polar orthorhombic (Pca21) ZrO$_{2}$ with Sc on 3.12% of the cation sites and Ta on 3.12% of the cation sites, zero external stress, single Zr$_{30}$ScTaO$_{64}$ SQS cell, concerted ferroelectric switching by O migration across the cation layers via Pbcm / GGA-PBEsol (remark: the same calculation in r2SCAN+rVV10 missed its lab check; real films switch at far lower fields) / E$_{c}$ (intrinsic, max. path slope, forward) 14.5 MV/cm / homogeneous-switching coercive field from the path's steepest slope, backward 14.5 MV/cm
Hf$_{0.5}$Zr$_{0.5}$O$_{2}$ (polar orthorhombic Pca2₁) doped with Mg on 3.12% of the cation sublattice and charge-balanced by vacancies on 1.56% of O sites, (001)-oriented film at -2% epitaxial strain, biaxial, one Zr$_{16}$Hf$_{15}$MgO$_{63}$ special quasirandom structure, uniform switching in which polar layers become spacers and vice versa / r2SCAN+rVV10 (remark: this method missed its lab check; real films switch at far lower fields) / E$_{c}$ (intrinsic, max. path slope, forward) 11.8 MV/cm / homogeneous-switching coercive field from the path's steepest slope, backward 10.4 MV/cm